RbNaMo3O10 in Pnma | r2SCAN | quadrupole coupling size (Na): 2.11 MHz | highest NQR line (Na): 1.13 MHz
trigonal Eu2 O2 S1 in P-3m1 | r2SCAN | nearest neighbours (Eu–O): 2.32 Å | nearest neighbours (Eu–S): 2.94 Å
SrNiNpS3 in Cmcm | r2SCAN | mean Bader charge (Sr): 1.53 e | mean Bader charge (Ni): 0.25 e | mean Bader charge (Np): 1.87 e | mean Bader charge (S): -1.22 e
BaAu2Se2 in I41/amd | r2SCAN+rVV10 shifted to the HSE06 gap | theoretical onset above band gap: 0.05 eV | onset of direct absorption at 10 per μm: 3.32 eV | direct absorption at 589 nm: 0.00 per μm | efficiency of an ideal solar cell 0.5 μm thick by direct absorption: 15.3 %